Computed values

Crystal	Symmetry	Case	Method	Remark	Result
Au4 Ga1 Hg3 Mg4	P-43m, no. 215	-	PBEsol	doubtful	density of states within about 0.4 eV of the Fermi energy 0.421 states/eV per atom
Ge3 Sn11	R3m, no. 160	-	r²SCAN	-	density of states within about 0.4 eV of the Fermi energy 0.085 states/eV per atom
W2Mo2GeSi7	P4mm	-	r²SCAN+SOC	-	density of states within about 0.4 eV of the Fermi energy 0.101 states/eV per atom
Cd3HgTl4Cl4	I-42m	+2.4% biaxial strain in the (001) plane	r²SCAN-L	doubtful	density of states within about 0.4 eV of the Fermi energy 0.093 states/eV per atom
Ir3 Pt1 Sn8	Pm-3m, no. 221	-	PBEsol	doubtful	density of states within about 0.4 eV of the Fermi energy 0.351 states/eV per atom
HfMo3S5Te3	P3m1	-	rVV10	-	density of states within about 0.4 eV of the Fermi energy 0.291 states/eV per atom; spin polarization P close to the Fermi level 8.43 %; polycrystalline shear modulus in the Voigt-Reuss-Hill approximation 22.75 GPa; polycrystalline Young's modulus (Hill) 58.64 GPa; single-crystal elastic constant C11 118.4 GPa; single-crystal elastic constant C12 48.01 GPa
B3P2Bi	P3m1	on the lattice of B3P2Sb	HISS	-	density of states within about 0.4 eV of the Fermi energy 0.041 states/eV per atom
Hf2MoTl	Cmmm	-	HSE03	-	density of states within about 0.4 eV of the Fermi energy 0.436 states/eV per atom
Au1 Pd1 Sb1	P2_13, no. 198	-	r²SCAN+rVV10	doubtful	density of states within about 0.4 eV of the Fermi energy 0.403 states/eV per atom
Zr3Ti2NbN6	P3m1	-	LDA (VWN)	-	density of states within about 0.4 eV of the Fermi energy 0.395 states/eV per atom
As1 In4 N2 P1	Cm, no. 8	-	LDA	-	density of states within about 0.4 eV of the Fermi energy 0.149 states/eV per atom
Mo3 Nb1 S4 Se2 Te2	P3m1, no. 156	-	HSE06+D3(BJ)	-	density of states within about 0.4 eV of the Fermi energy 0.249 states/eV per atom
Ag1 Hg3 Mg2	R-3m, no. 166	-	HSE06	-	density of states within about 0.4 eV of the Fermi energy 0.272 states/eV per atom; highest zone-center phonon frequency of the computed cell 198.3 cm⁻¹
C5 Si1 Ti4 W2	P3m1, no. 156	-	optB88-vdW	-	density of states within about 0.4 eV of the Fermi energy 0.533 states/eV per atom
Ca3Ag2Zn	P2/m	-	rev-vdW-DF2	-	density of states within about 0.4 eV of the Fermi energy 0.713 states/eV per atom
SnSiGe2	Pm	-	PBEsol	-	density of states within about 0.4 eV of the Fermi energy 0.076 states/eV per atom; highest zone-center phonon frequency of the computed cell 374.6 cm⁻¹; ΔE_mix vs. R3m SnGe3 and R3m SnSi3 2.433 meV per atom
Lu10CuAu	I4/mmm	-	HSE06	-	density of states within about 0.4 eV of the Fermi energy 1.009 states/eV per atom
HfW2TiO8	Imm2	-	PBEsol	-	density of states within about 0.4 eV of the Fermi energy 0.432 states/eV per atom; polycrystalline shear modulus in the Voigt-Reuss-Hill approximation 95.27 GPa; polycrystalline Young's modulus (Hill) 253.7 GPa; VRH Poisson's ratio 0.332; v_L (polycrystal) 6.538 km/s; polycrystalline shear wave velocity 3.281 km/s
As1 La3 P1	C2/m, no. 12	-	r²SCAN+D3(BJ)-ATM	-	density of states within about 0.4 eV of the Fermi energy 0.767 states/eV per atom; ΔE_mix vs. P-3m1 La3P2 and P-3m1 La3As2 2.763 meV per atom
Yb3LuCo8	P-4m2	-	PBEsol	doubtful	density of states within about 0.4 eV of the Fermi energy 2.309 states/eV per atom; spin polarization P close to the Fermi level -58.00 %; ΔE_mix vs. Fd-3m YbCo2 and Fd-3m LuCo2 1.489 meV per atom
S7 Se1 Ti2 W2	P3m1, no. 156	-	LDA	-	density of states within about 0.4 eV of the Fermi energy 0.293 states/eV per atom
Cd2 Pd3 Si1	R-3m, no. 166	-	PBEsol	-	density of states within about 0.4 eV of the Fermi energy 0.289 states/eV per atom; highest zone-center phonon frequency of the computed cell 419.1 cm⁻¹
Ge3 Pt1 Se4 Te4	Cm, no. 8	-	optB88-vdW	-	density of states within about 0.4 eV of the Fermi energy 0.548 states/eV per atom
N6 Nb1 Ti2 V3	R3, no. 146	-	MS-PBEl	-	density of states within about 0.4 eV of the Fermi energy 0.544 states/eV per atom
Bi4 Ga5 In1 N1 P1	Pmm2, no. 25	lattice fixed to that of InGa5NPSb4	optB88-vdW	-	density of states within about 0.4 eV of the Fermi energy 0.126 states/eV per atom
Zr3NbO8	P-43m	-	HSE06	-	density of states within about 0.4 eV of the Fermi energy 0.371 states/eV per atom
La1 Mo10 Sc1	I4/mmm, no. 139	-	LDA	-	density of states within about 0.4 eV of the Fermi energy 0.759 states/eV per atom
Bi2 Ca1 Zr1	C2/m, no. 12	-	OFR2	-	density of states within about 0.4 eV of the Fermi energy 0.306 states/eV per atom
Hf1 N3 Nb1 Zr1	P-6m2, no. 187	-	r²SCAN+SOC	-	density of states within about 0.4 eV of the Fermi energy 0.352 states/eV per atom
Co2 Cu1 In1	P4/mmm, no. 123	-	vdW-DF2	-	density of states within about 0.4 eV of the Fermi energy 1.228 states/eV per atom; spin polarization P close to the Fermi level -70.52 %; largest local spin magnetic moment μ_spin 1.365 Bohr magnetons
LiGeAs	R3m	-	r²SCAN+D3(BJ)	-	density of states within about 0.4 eV of the Fermi energy 0.066 states/eV per atom
SrLa2InN	P4/mmm	-	LDA (VWN)	-	density of states within about 0.4 eV of the Fermi energy 0.650 states/eV per atom